Simulation summary

| formula | space group | system | measured | method | result |
|---|---|---|---|---|---|
| tantalum tungsten molybdenum nitride (TaWMo₂N₄) | P3m1, No. 156 | +1% uniaxial strain along [0001] | - | DFT (PBEsol) | cell parameter a 2.843 Å; c lattice constant 23.09 Å; calculated density 12.59 g/cc; mean distance to the closest neighbouring atom 2.179 Å; d_min(Mo–first shell) 2.160 Å; maximum first-shell bond length around molybdenum 2.196 Å |
| tantalum tin selenide (TaSnSe₄) | P3̄m1, No. 164 | +1.5% biaxial strain in the (0001) plane | - | PBE+D3(BJ) | cell parameter a 3.704 Å; c lattice constant 12.03 Å; calculated density 7.149 g/cc; mean distance to the closest neighbouring atom 2.669 Å; d_min(Ta–first shell) 2.644 Å; maximum first-shell bond length around tantalum 2.644 Å |
| VSi₅C₆ | P4̄m2, No. 115 | +2.25% uniaxial strain along [001] | - | DFT (PBEsol) | cell parameter a 3.077 Å; c lattice constant 13.52 Å; calculated density 3.418 g/cc; mean distance to the closest neighbouring atom 1.900 Å; d_min(C–first shell) 1.892 Å; maximum first-shell bond length around carbon 1.949 Å |
| CaZnSeTe | R3m, No. 160 | at 3 GPa | - | DFT (PBEsol) | cell parameter a 4.031 Å; c lattice constant 19.81 Å; calculated density 5.575 g/cc; mean distance to the closest neighbouring atom 2.770 Å; d_min(Zn–first shell) 2.737 Å; maximum first-shell bond length around zinc 2.755 Å |
| ordered In₀.₅Al₀.₅P | R3m, No. 160 | at 8 GPa | - | DFT (PBEsol) | cell parameter a 3.895 Å; c lattice constant 19.11 Å; calculated density 4.041 g/cc; mean distance to the closest neighbouring atom 2.342 Å; P-site bond length averaged over the 4 nearest neighbours 2.389 Å |
| NbMo3S3Se2Te3 | Pm | +0.75% uniaxial strain along [100] | - | PBE+D3(BJ) | cell parameter a 5.814 Å; b lattice parameter 3.266 Å; c lattice constant 13.13 Å; calculated density 6.785 g/cc; mean distance to the closest neighbouring atom 2.513 Å; d_min(Se–first shell) 2.521 Å |
| hafnium oxide (HfO₂) | Pca2₁, No. 29 | -3.6% biaxial strain in the (001) plane | unstrained HfO2 (phase not stated): density = 10.108 g/cm³ (X-ray diffraction) | DFT (PBE) | cell parameter a 5.097 Å; b lattice parameter 4.887 Å; c lattice constant 5.221 Å; calculated density 10.75 g/cc; mean distance to the closest neighbouring atom 2.046 Å; d_min(Hf–first shell) 2.014 Å |
| Pb3Zr2O7 | I4/mmm | - | - | DFT (r2SCAN) | cell parameter a 4.156 Å; c lattice constant 21.05 Å; calculated density 8.369 g/cc; mean distance to the closest neighbouring atom 2.197 Å |
| niobium vanadium selenide (Nb₃VSe₆) | P6₃22, No. 182 | +0.75% uniaxial strain along [1-100] | - | DFT (PBEsol) | cell parameter a 5.993 Å; c lattice constant 12.54 Å; calculated density 6.869 g/cc; mean distance to the closest neighbouring atom 2.526 Å; d_min(Se–first shell) 2.501 Å; maximum first-shell bond length around selenium 2.611 Å |
| rubidium lead oxide (Rb₂PbO₃) | Cmcm, No. 63 | - | Rb2PbO3 (Pnma): density = 5.84 g/cm³ (single crystal, X-ray density, X-ray diffraction) | DFT (PBEsol) | cell parameter a 10.78 Å; b lattice parameter 7.471 Å; c lattice constant 6.027 Å; calculated density 5.830 g/cc; mean distance to the closest neighbouring atom 2.318 Å; d_min(Pb–first shell) 2.031 Å |
| ordered Sc₀.₇₅In₀.₂₅N | R3̄m, No. 166 | +0.8% biaxial strain in the (0001) plane | - | DFT (PBE) | cell parameter a 3.266 Å; c lattice constant 31.33 Å; calculated density 5.264 g/cc; mean distance to the closest neighbouring atom 2.279 Å; d_min(N–first shell) 2.258 Å; maximum first-shell bond length around nitrogen 2.340 Å |
| ordered Hf₀.₂₅Ti₀.₇₅O₂ | C222, No. 21 | +4.5% biaxial strain in the (010) plane | - | DFT (PBEsol) | cell parameter a 5.656 Å; b lattice parameter 9.321 Å; c lattice constant 5.663 Å; calculated density 5.007 g/cc; mean distance to the closest neighbouring atom 1.980 Å; d_min(Ti–first shell) 1.944 Å |
| indium gallium aluminum nitride (In₃GaAl₂N₆) | Cm, No. 8 | -1% uniaxial strain along [100] | - | DFT (PBEsol) | cell parameter a 17.08 Å; b lattice parameter 3.332 Å; c lattice constant 5.468 Å; calculated density 5.894 g/cc; mean distance to the closest neighbouring atom 1.957 Å; d_min(N–first shell) 1.868 Å |
| NaInI2O6 | Pc | - | - | DFT (PBEsol) | cell parameter a 5.954 Å; b lattice parameter 11.26 Å; c lattice constant 8.745 Å; calculated density 3.769 g/cc; mean distance to the closest neighbouring atom 1.922 Å; angle between the a and c axes of the conventional cell 132.9 deg |
| strontium tin zirconium oxide (SrSnZr₂O₆) | P4/mmm, No. 123 | - | - | DFT (PBE) | cell parameter a 4.173 Å; c lattice constant 8.352 Å; calculated density 5.535 g/cc; mean distance to the closest neighbouring atom 2.257 Å |
| Co3Ir | Pmm2 | +2% biaxial strain in the (001) plane | - | DFT (PBE) | cell parameter a 2.662 Å; b lattice parameter 4.206 Å; c lattice constant 4.367 Å; calculated density 12.53 g/cc; mean distance to the closest neighbouring atom 2.533 Å; d_min(Co–first shell) 2.512 Å |